First-principles data

Mn2MoO6 (#41) by r²SCAN+U → bulk modulus B 89 GPa
Ba3Fe2Sc2Ge2O5 (#139) by r²SCAN → V/N 18 A^3/atom
La3BiS3 (Cc), no spin by r²SCAN+rVV10 → calculated direct band gap 0.81 eV
PmTaBr8 (#2) by r²SCAN+rVV10 → crystallographic density D_x 4.26 g/cm3, energy relative to competing phases 93 meV atom⁻¹
Li4HfF8 (#62) by r²SCAN → V/N 10 A^3/atom
Ca8La4Ni3Ti6N18 (#12) by r²SCAN → V/N 15 A^3/atom
BaRuO4 (#14) by r²SCAN → formation energy per atom -1.8 eV per atom
YCrNbO6 (P21/c) by r²SCAN+U → magnetization M 0.2 μB/atom